{"compound": "LaTaO2Te2", "space_group": "R-3m", "method": "SevenNet-l3i5 (machine-learned potential)", "elastic stiffness coefficient c44 [GPa]": 26.36, "Voigt-Reuss-Hill Poisson ratio ν_VRH": 0.381, "polycrystalline P-wave velocity [km s⁻¹]": 4.308, "transverse acoustic velocity vT in polycrystalline form [km s⁻¹]": 1.891, "θD from elastic constants [K]": 231.2}
{"compound": "Pb2CGe", "space_group": "P-4m2, No. 115", "method": "PET-OMAD-S (machine-learned potential)", "elastic stiffness coefficient c44 [GPa]": 21.70}
{"compound": "Al5PAs2Sb2", "space_group": "R3m", "method": "PET-MAD-S 1.6 (machine-learned potential)", "elastic stiffness coefficient c44 [GPa]": 31.67, "Voigt-Reuss-Hill Poisson ratio ν_VRH": 0.264, "Vickers hardness predicted by an empirical model [GPa]": 5.199, "polycrystalline P-wave velocity [km s⁻¹]": 5.368, "transverse acoustic velocity vT in polycrystalline form [km s⁻¹]": 3.041, "θD from elastic constants [K]": 344.6}
{"compound": "Ba2NbZrO6", "space_group": "P4/mmm, No. 123", "method": "SevenNet-0 (machine-learned potential)", "elastic stiffness coefficient c44 [GPa]": 64.66}
{"compound": "HfNbN2", "space_group": "P-3m1", "method": "SevenNet-0 (machine-learned potential)", "elastic stiffness coefficient c44 [GPa]": 119.6, "Voigt-Reuss-Hill Poisson ratio ν_VRH": 0.345, "polycrystalline P-wave velocity [km s⁻¹]": 6.309, "transverse acoustic velocity vT in polycrystalline form [km s⁻¹]": 3.068, "θD from elastic constants [K]": 456.7}
{"compound": "InGaAlSb3", "space_group": "P3m1, No. 156", "method": "PET-MAD-S 1.6 (machine-learned potential)", "elastic stiffness coefficient c44 [GPa]": 20.33}
{"compound": "YIn2GaO6", "space_group": "R3, No. 146", "system": "keeping the BiIn2GaO6 lattice", "method": "PET-MAD-S 1.6 (machine-learned potential)", "elastic stiffness coefficient c44 [GPa]": 60.91}
{"compound": "Li2AgIn", "space_group": "F-43m, No. 216", "method": "PBEsol", "elastic stiffness coefficient c44 [GPa]": 41.26, "Voigt-Reuss-Hill Poisson ratio ν_VRH": 0.317}
{"compound": "Mg4CdSnO6", "space_group": "P-3m1, No. 164", "method": "PET-OMat-S (machine-learned potential)", "elastic stiffness coefficient c44 [GPa]": 44.89}
{"compound": "In3GaTe4", "space_group": "P3m1, No. 156", "method": "PET-OMAD-S+D3(BJ) (machine-learned potential)", "elastic stiffness coefficient c44 [GPa]": 13.13}
{"compound": "In3GaSb4", "space_group": "R3m", "method": "PET-OMAD-S (machine-learned potential)", "elastic stiffness coefficient c44 [GPa]": 18.57, "Voigt-Reuss-Hill Poisson ratio ν_VRH": 0.286, "Vickers hardness predicted by an empirical model [GPa]": 3.174, "polycrystalline P-wave velocity [km s⁻¹]": 3.523, "transverse acoustic velocity vT in polycrystalline form [km s⁻¹]": 1.928, "θD from elastic constants [K]": 199.4}
{"compound": "GeSiO4", "space_group": "P-421m", "method": "rigid-ion Morse (force field)", "elastic stiffness coefficient c44 [GPa]": 151.3}
{"compound": "Al2PN", "space_group": "P-4m2, No. 115", "method": "PBE", "remark": "doubtful: differences from other cells or methods may come from unequal k-meshes, smearings or other settings", "elastic stiffness coefficient c44 [GPa]": 86.96}
{"compound": "SnSbBr", "space_group": "P3m1, No. 156", "method": "rVV10", "remark": "doubtful: it relaxed to a cell whose proportions differ from the given one's by over 8%", "elastic stiffness coefficient c44 [GPa]": -14.47}
{"compound": "ScYAlN3", "space_group": "P3m1, No. 156", "method": "MACE-MPA-0 (machine-learned potential)", "elastic stiffness coefficient c44 [GPa]": 111.6, "Voigt-Reuss-Hill Poisson ratio ν_VRH": 0.252, "polycrystalline P-wave velocity [km s⁻¹]": 8.172, "transverse acoustic velocity vT in polycrystalline form [km s⁻¹]": 4.706, "θD from elastic constants [K]": 688.2}
{"compound": "NbRh3", "space_group": "Pm-3m, No. 221", "method": "PBEsol", "elastic stiffness coefficient c44 [GPa]": 203.4, "Voigt-Reuss-Hill Poisson ratio ν_VRH": 0.254, "polycrystalline P-wave velocity [km s⁻¹]": 6.572, "transverse acoustic velocity vT in polycrystalline form [km s⁻¹]": 3.775, "θD from elastic constants [K]": 515.5}
{"compound": "Hf5ZrC2N4", "space_group": "P-3m1", "method": "MACE-MPA-0 (machine-learned potential)", "elastic stiffness coefficient c44 [GPa]": 166.7}
{"compound": "Mn2FeCo9", "space_group": "P4/mmm, No. 123", "method": "MEAM (force field)", "elastic stiffness coefficient c44 [GPa]": 98.82}
{"compound": "HfMnP", "space_group": "P4/nmm, No. 129", "method": "PET-OMat-S (machine-learned potential)", "elastic stiffness coefficient c44 [GPa]": 117.0}
{"compound": "Ge4S7Se", "space_group": "P3m1, No. 156", "method": "PET-MAD-S 1.6+D3(BJ) (machine-learned potential)", "elastic stiffness coefficient c44 [GPa]": 10.96, "Voigt-Reuss-Hill Poisson ratio ν_VRH": 0.281}
{"compound": "silver monochloride", "space_group": "P63mc, No. 186", "method": "MACE-MPA-0+D3(BJ) (machine-learned potential)", "elastic stiffness coefficient c44 [GPa]": 0.36}
{"compound": "TaNb2C3", "space_group": "P-6m2, No. 187", "method": "PET-OMat-S (machine-learned potential)", "elastic stiffness coefficient c44 [GPa]": 49.89}
{"compound": "LaSc2S4I", "space_group": "P4/mmm, No. 123", "method": "PET-MAD-S 1.6 (machine-learned potential)", "elastic stiffness coefficient c44 [GPa]": 0.78, "Voigt-Reuss-Hill Poisson ratio ν_VRH": 0.422, "polycrystalline P-wave velocity [km s⁻¹]": 4.356, "transverse acoustic velocity vT in polycrystalline form [km s⁻¹]": 1.600, "θD from elastic constants [K]": 172.2}
{"compound": "FeNi2", "space_group": "I4/mmm, No. 139", "method": "PET-OMat-S (machine-learned potential)", "elastic stiffness coefficient c44 [GPa]": 121.4, "Voigt-Reuss-Hill Poisson ratio ν_VRH": 0.282, "polycrystalline P-wave velocity [km s⁻¹]": 5.628, "transverse acoustic velocity vT in polycrystalline form [km s⁻¹]": 3.099, "θD from elastic constants [K]": 461.9}